DFT results

Within BEEF-vdW on rescaled rev-vdW-DF2 geometries, a single Cl-for-Ti substitution 4.2 Å deep in the Si-terminated C49-TiSi2(021) slab (axes a < c < b, Cl relaxes off the site) (remark: the same calculation in rev-vdW-DF2 missed its lab check on pure metals; the real surface would probably be partly covered by its own adatoms) is found to have a reaction energy for substituting Cl for Ti, consuming HCl(g) and yielding ½ H2(g) and Ti(s) of 6.56 eV.

Within r2SCAN+rVV10 on rescaled rev-vdW-DF2 geometries, a substitutional Mo impurity at a lattice site 3.7 Å beneath the (110) surface of Cu (remark: the same calculation in rev-vdW-DF2 missed its lab check on pure metals) is found to have a Mo_Cu defect formation energy with chemical potentials from solid Mo and solid Cu of 1.89 eV.

Within BEEF-vdW on rescaled rev-vdW-DF2 geometries, the N_Ir defect 2.3 Å beneath the Al/Ir-terminated (110) surface of IrAl (N relaxes off the site) (remark: the same calculation in rev-vdW-DF2 missed its lab check on pure metals) is found to have a substitution energy of N for Ir (N referenced to gas-phase NH3 minus 3/2 H2, Ir to solid Ir) of 3.56 eV and an energy of the impurity at this site relative to the same kind of site 4.4 Å deep (negative means more stable here) of -0.38 eV.

Within BEEF-vdW on rescaled rev-vdW-DF2 geometries, stepped Ru(10-15) with one Ru atom at a depth of 3.9 Å replaced by As (remark: the same calculation in rev-vdW-DF2 missed its lab check on pure metals) is found to have a substitution energy of As for Ru (As referenced to gas-phase AsH3 minus 3/2 H2, Ru to solid Ru) of 0.04 eV.

Within rev-vdW-DF2, Cl substituting for one Mo atom at a depth of 5.0 Å in Si-terminated tetragonal MoSi2(112) (Cl relaxes off the site) (remark: this method missed its lab check on pure metals) is found to have a reaction energy for substituting Cl for Mo, consuming HCl(g) and yielding ½ H2(g) and Mo(s) of 6.27 eV.

Within r2SCAN+rVV10 on rescaled rev-vdW-DF2 geometries, P substituting for one Si atom at a depth of 3.1 Å in Si-terminated PtSi(011) (axes b < a < c) (remark: the same calculation in rev-vdW-DF2 missed its lab check on pure metals) is found to have a substitution energy of P for Si (P referenced to gas-phase PH3 minus 3/2 H2, Si to solid Si) of 1.02 eV and an energy of the impurity at this site relative to the same kind of site 5.1 Å deep (negative means more stable here) of 0.13 eV.

ferromagnetic Co(0001) with one Co atom at a depth of 4.0 Å replaced by Ti was studied in r2SCAN+rVV10 on rescaled rev-vdW-DF2 geometries (remark: the same calculation in rev-vdW-DF2 missed its lab check on pure metals), where its substitution energy of Ti for Co relative to solid Ti and ferromagnetic bulk Co equals -0.26 eV.

Within BEEF-vdW on rescaled rev-vdW-DF2 geometries, O in place of one Rh atom 2.2 Å below the stepped Rh(211) surface (O relaxes off the site) (remark: the same calculation in rev-vdW-DF2 missed its lab check on pure metals; metastable, as the impurity lies over 1 eV lower away from the site) is found to have a substitution energy of O for Rh (O referenced to gas-phase H2O minus H2, Rh to solid Rh) of 3.35 eV and an energy of the impurity at this site relative to the same kind of site 4.5 Å deep (negative means more stable here) of -0.25 eV.

Within r2SCAN+rVV10 on rescaled rev-vdW-DF2 geometries, a substitutional F impurity at a lattice site 2.3 Å beneath the (111) surface of Pt (remark: the same calculation in rev-vdW-DF2 missed its lab check on pure metals) is found to have a reaction energy for substituting F for Pt, consuming HF(g) and yielding ½ H2(g) and Pt(s) of 2.70 eV and an energy of the impurity at this site relative to the same kind of site 4.6 Å deep (negative means more stable here) of -0.16 eV.

Zn in place of one Pd atom 1.9 Å below the Pd(100) surface was studied in BEEF-vdW on rescaled rev-vdW-DF2 geometries (remark: the same calculation in rev-vdW-DF2 missed its lab check on pure metals), where its Zn_Pd defect formation energy with chemical potentials from solid Zn and solid Pd equals -1.54 eV and its energy of the impurity at this site relative to the same kind of site 3.9 Å deep (negative means more stable here) equals -0.04 eV.

Within RPBE on rescaled rev-vdW-DF2 geometries, B_Ni in NiSi(111) (Ni/Si-terminated, site depth 0.5 Å) (axes b < a < c, B relaxes off the site) (remark: the same calculation in rev-vdW-DF2 missed its lab check on pure metals) is found to have a substitutional formation energy E_f (μ_B from gaseous BH3 minus 3/2 H2, μ_Ni from ferromagnetic solid Ni) of 0.96 eV and an energy of the impurity at this site relative to the same kind of site 4.0 Å deep (negative means more stable here) of -0.74 eV.

Within BEEF-vdW on rescaled rev-vdW-DF2 geometries, Si-terminated MnP-type RhSi(011) with one Si atom replaced by Br at a depth of 2.6 Å (axes b < a < c) (remark: the same calculation in rev-vdW-DF2 missed its lab check on pure metals) is found to have a reaction energy for substituting Br for Si, consuming HBr(g) and yielding ½ H2(g) and Si(s) of 3.99 eV.

a substitutional N impurity at a lattice site 5.2 Å beneath the (111) surface of Mo (N relaxes off the site) was studied in RPBE on rescaled rev-vdW-DF2 geometries (remark: the same calculation in rev-vdW-DF2 missed its lab check on pure metals), where its substitution energy of N for Mo (N referenced to gas-phase NH3 minus 3/2 H2, Mo to solid Mo) equals 2.84 eV.

Ti-for-Ta substitution in amorphous Ta4N5 (mean over sites) was studied in r²SCAN (remark: not checked against measurements; a learned potential made the glass), where its E_sub (vs. bulk Ti and bulk Ta) equals -1.18 eV.

Within RPBE on r2SCAN geometries, W-for-Ru substitution in amorphous Ru50Ta50 (mean over sites) (remark: not checked against measurements; a learned potential made the glass; only 2 sites gave a value) is found to have an E_sub (vs. bulk W and bulk Ru) of 0.75 eV.

Within RPBE on rescaled rev-vdW-DF2 geometries, substitutional C on the Ni site 0.7 Å below the Ni-terminated δ-Ni2Si(100) surface (axes b < a < c, C relaxes off the site) (remark: the same calculation in rev-vdW-DF2 missed its lab check on pure metals; the clean slab may be magnetic) is found to have a reaction energy for replacing one Ni with C, consuming CH4(g) and forming 2 H2(g) and ferromagnetic Ni(s) of 4.00 eV.

Within r2SCAN+rVV10 on rescaled rev-vdW-DF2 geometries, Sb in place of one N atom in the top plane of the TiN(100) surface (Sb relaxes off the site) (remark: the same calculation in rev-vdW-DF2 missed its lab check on pure metals) is found to have a substitution energy (Sb taken from gaseous SbH3 minus 3/2 H2, N returned to gaseous NH3 minus 3/2 H2) of -0.80 eV.

Within rev-vdW-DF2, Ag substituting for one Si atom at a depth of 1.4 Å in Si-terminated NiSi2(111) (remark: this method missed its lab check on pure metals) is found to have an Ag_Si defect formation energy with chemical potentials from solid Ag and solid Si of 1.05 eV and an energy of the impurity at this site relative to the same kind of site 4.6 Å deep (negative means more stable here) of 0.52 eV.

Mo substituting for one Si atom at a depth of 1.9 Å in Si-terminated TaSi2(10-12) was studied in r2SCAN+rVV10 on rescaled rev-vdW-DF2 geometries (remark: the same calculation in rev-vdW-DF2 missed its lab check on pure metals), where its Mo_Si defect formation energy with chemical potentials from solid Mo and solid Si equals 1.93 eV and its energy of the impurity at this site relative to the same kind of site 4.2 Å deep (negative means more stable here) equals -0.30 eV.

the Mo_Si defect 1.9 Å beneath the Co/Si-terminated (110) surface of CoSi2 was studied in r2SCAN+rVV10 on rescaled rev-vdW-DF2 geometries (remark: the same calculation in rev-vdW-DF2 missed its lab check on pure metals), where its Mo_Si defect formation energy with chemical potentials from solid Mo and solid Si equals 0.72 eV and its energy of the impurity at this site relative to the same kind of site 3.8 Å deep (negative means more stable here) equals -0.15 eV.

Within r2SCAN+rVV10 on rescaled rev-vdW-DF2 geometries, a substitutional P impurity at a lattice site 2.2 Å beneath the (111) surface of Ir (remark: the same calculation in rev-vdW-DF2 missed its lab check on pure metals) is found to have a substitution energy of P for Ir (P referenced to gas-phase PH3 minus 3/2 H2, Ir to solid Ir) of 0.69 eV and an energy of the impurity at this site relative to the same kind of site 4.4 Å deep (negative means more stable here) of -0.58 eV.

Mo substituting for one Al atom at a depth of 4.7 Å in Al-terminated θ-CuAl2(001) was studied in RPBE on rescaled rev-vdW-DF2 geometries (remark: the same calculation in rev-vdW-DF2 missed its lab check on pure metals), where its Mo_Al defect formation energy with chemical potentials from solid Mo and solid Al equals 0.69 eV.

Within r²SCAN, Cu-for-W substitution in amorphous W2C (mean over sites) (remark: not checked against measurements; a learned potential made the glass) is found to have an E_sub (vs. bulk Cu and bulk W) of 0.58 eV.

Within rev-vdW-DF2, one aluminum atom incorporated at the ruthenium lattice site 2.2 Å below the ruthenium/silicon-terminated (110) surface of RuSi with the CsCl-type structure (remark: this method missed its lab check on pure metals) is found to have an Al_Ru defect formation energy with chemical potentials from solid Al and solid Ru of 1.52 eV and an energy of the impurity at this site relative to the same kind of site 4.2 Å deep (negative means more stable here) of -0.76 eV.

Ru_Al in CoAl(110) (Al/Co-terminated, site depth 2.1 Å) was studied in BEEF-vdW on rescaled rev-vdW-DF2 geometries (remark: the same calculation in rev-vdW-DF2 missed its lab check on pure metals; magnetic, but relaxed without spin), where its Ru_Al defect formation energy with chemical potentials from solid Ru and solid Al equals 2.23 eV.

Within BEEF-vdW on rescaled rev-vdW-DF2 geometries, Al in place of one Ni atom 0.2 Å below the Al/Ni-terminated NiAl(110) surface (remark: the same calculation in rev-vdW-DF2 missed its lab check on pure metals) is found to have a substitution energy of Al for Ni relative to solid Al and ferromagnetic bulk Ni of 0.53 eV and an energy of the impurity at this site relative to the same kind of site 4.2 Å deep (negative means more stable here) of -1.13 eV.

Within RPBE on rescaled rev-vdW-DF2 geometries, one W atom filling a single Nb vacancy 0.7 Å beneath the Si-terminated (10-12) facet of NbSi2 (remark: the same calculation in rev-vdW-DF2 missed its lab check on pure metals) is found to have a W_Nb defect formation energy with chemical potentials from solid W and solid Nb of 0.59 eV and an energy of the impurity at this site relative to the same kind of site 4.1 Å deep (negative means more stable here) of -0.13 eV.

Cu_Al in RuAl(110) (Al/Ru-terminated, site depth 4.2 Å) was studied in r2SCAN+rVV10 on rescaled rev-vdW-DF2 geometries (remark: the same calculation in rev-vdW-DF2 missed its lab check on pure metals; the slab may have a lower magnetic state), where its Cu_Al defect formation energy with chemical potentials from solid Cu and solid Al equals 2.34 eV.

Within RPBE on rescaled rev-vdW-DF2 geometries, one Ga atom filling a single Ir vacancy 3.5 Å beneath the Si-terminated (011) facet of IrSi (axes b < a < c) (remark: the same calculation in rev-vdW-DF2 missed its lab check on pure metals; a whole plane shifted sideways, so it may depend on the slab's size) is found to have a substitution energy of Ga for Ir (Ga referenced to gas-phase GaH3 minus 3/2 H2, Ir to solid Ir) of -0.07 eV.

Hf_Al in Al3Sc(111) (Al/Sc-terminated, site depth 4.9 Å) was studied in rev-vdW-DF2 (remark: this method missed its lab check on pure metals), where its Hf_Al defect formation energy with chemical potentials from solid Hf and solid Al equals 1.18 eV.

Within rev-vdW-DF2, Pt substituting for one W atom at a depth of 1.2 Å in Si-terminated tetragonal WSi2(112) (remark: this method missed its lab check on pure metals) is found to have a Pt_W defect formation energy with chemical potentials from solid Pt and solid W of -0.09 eV and an energy of the impurity at this site relative to the same kind of site 5.1 Å deep (negative means more stable here) of -1.05 eV.

Ir on Ta's site in amorphous Ru37Ta37N26 (mean over sites) was studied in RPBE on r2SCAN geometries (remark: not checked against measurements; a learned potential made the glass; only 2 sites gave a value), where its E_sub (vs. bulk Ir and bulk Ta) equals 1.80 eV.